DFT results

Crystal & Space group & Theory & Phonon energy at 50% accumulation of the 77 K electrical resistivity [meV] \\
\hline
W3Mo & P4/mmm & PBEsol + spin-orbit coupling & 20 \\